r2SCAN predicts that InGaZnO4:Zr (R3m, 11.1% substitution on the In site, [Zr] = 1.4×10²¹ cm⁻³) (crystal with Ga and Zn in separate layers, periodic array of neutral dopants, at the undoped r2SCAN lattice, no spin-orbit coupling) (remark: not checked against measurements) has a height of the Fermi level above the conduction band bottom of 1.278 eV.
LAK on r²SCAN geometries predicts that SiC (polytype 4H, P63mc) with 3.8×10²⁰ cm⁻³ of As impurities at 0.781% occupancy of the Si sublattice (periodic array of neutral dopants, site beside 4 C (quasi-cubic), at the undoped r2SCAN lattice, site symmetry 3m, no spin-orbit coupling) (remark: not checked against measurements; another form is close in energy, and other methods may prefer it) has a Fermi level position above the conduction band edge of the undoped host in the rigid-band approximation (RBA) at the same electron count of 0.207 eV and a rigid-band density of states at the Fermi level of the undoped host at the same electron concentration of 4e+21 per eV per cm³.
LAK on r²SCAN geometries gives antimony-doped P6₃mc ZnO with 1.39% substitution on the zinc sublattice (5.9×10²⁰ dopant atoms/cm³) (periodic array of neutral dopants, at the undoped r2SCAN lattice, site symmetry 3m, no spin-orbit coupling) (remark: not checked against measurements; another form is close in energy, and other methods may prefer it) a Fermi level position above the conduction band edge of the undoped host in the rigid-band approximation (RBA) at the same electron count of 0.835 eV and a rigid-band density of states at the Fermi level of the undoped host at the same electron concentration of 1.4e+21 per eV per cm³.
HSE06 on r²SCAN geometries gives ZnO (P63mc) at a doping level of 1.2×10²¹ cm⁻³ (2.78% substitution of Zn by B) (periodic array of neutral dopants, at the undoped r2SCAN lattice, no spin-orbit coupling) (remark: not checked against measurements) a height of the Fermi level above the conduction band bottom of 1.185 eV.
LAK on r²SCAN geometries predicts that hydrogen-doped SnO2 (space group P42/mnm) with 3.12% of the oxygen substituted (1.7×10²¹ dopant atoms/cm³) (periodic array of neutral dopants, at the undoped r2SCAN lattice, no spin-orbit coupling) (remark: not checked against measurements) has a Fermi level position above the conduction band edge of the undoped host in the rigid-band approximation (RBA) at the same electron count of 1.537 eV and a rigid-band density of states at the Fermi level of the undoped host at the same electron concentration of 2.3e+21 per eV per cm³.
r2SCAN gives 4.5×10²⁰ cm⁻³ As-doped SiC (polytype 3C, F-43m, Si-site dopant fraction 0.926%) (periodic array of neutral dopants, at the undoped r2SCAN lattice, no spin-orbit coupling) (remark: not checked against measurements) a height of the Fermi level above the conduction band bottom of 0.301 eV.
LAK on r²SCAN geometries gives InGaZnO4:Ge (R3m, 11.1% substitution on the Zn site, [Ge] = 1.4×10²¹ cm⁻³) (crystal with Ga and Zn in separate layers, periodic array of neutral dopants, at the undoped r2SCAN lattice, no spin-orbit coupling) (remark: not checked against measurements) a height of the Fermi level above the conduction band bottom of 1.838 eV.
LAK on r²SCAN geometries predicts that ZnO (P63mc) with Si on 2.08% of the Zn sites (8.8×10²⁰ cm⁻³) (periodic array of neutral dopants, at the undoped r2SCAN lattice, no spin-orbit coupling) (remark: not checked against measurements) has a Fermi level relative to the conduction band minimum of the undoped host at the same electron concentration with a jellium background of 1.442 eV.